DFT results

Within ωB97X-D3(BJ), the product complex for the gas-phase ligand-exchange reaction PtH3F3 + AlH3 → PtH4F2 + AlH2F (spin multiplicity 3) is found to have a F-Al distance (shorter additional bond between the two reactants) of 1.77 Å, a F-Al Mayer bond order (shorter additional bond between the two reactants) of 0.72, a F-Al distance (longer additional bond between the two reactants) of 1.79 Å, a F-Al Mayer bond order (longer additional bond between the two reactants) of 0.69, a total Hirshfeld charge on the first reactant's atoms of -0.34 e and a net spin population on the first reactant's atoms of 0.80.